First-principles data

Compound; System; Theory; Remark; E_B(As 3d) − ⟨E_B⟩(As 3d inside defect-free GaAs) [eV]
Al2O3 on the Ga-terminated (001) face of GaAs; "As atom (bonded to 3 Ga at 2.37 to 2.46 Å and 1 Mg at 2.50 Å; bonded to the added Mg; 2.2 Å into the GaAs from the interface) at a Ga dangling bond (backed by two As and one O) with Mg in place of the Ga (charge 0; at the interface) in a stack"; HSE06 ΔSCF; "atoms' shifts narrowly missed their lab check; one small model of the interface; includes a wider rearrangement of the stack; atoms move off their sites; the defect has rebonded away from its first site"; -0.67